At the r²SCAN level, monoclinic BaCuBS3 (C2/m) shows an elastic constant (C11) of 57.1 GPa, an elastic constant (C12) of 19.6 GPa, an elastic constant (C13) of 11.1 GPa, an elastic constant (C22) of 102 GPa, an elastic constant (C23) of 18.8 GPa and an elastic constant (C33) of 69.3 GPa.
At the r2SCAN+rVV10 level, tetragonal CsPbInBr4 (I4mm) shows a field gradient Vzz (Cs) of -4.40 ×10²¹ V/m², a field gradient's asymmetry (Cs) of 0.00, a quadrupole coupling size (Cs) of 0.365 MHz, a highest NQR line (Cs) of 0.078 MHz, a field gradient Vzz (Pb) of -5.83 ×10²¹ V/m² and a field gradient's asymmetry (Pb) of 0.00.
At the r2SCAN+U+rVV10 level, monoclinic CuZrI6 (C2) shows an energy of formation of -0.71 eV per atom.
According to r2SCAN+U, BaLaCrO4 (I4mm) has an electron mass (in the ab plane) of 0.59 m_e and an electron mass (along c) of 0.98 m_e.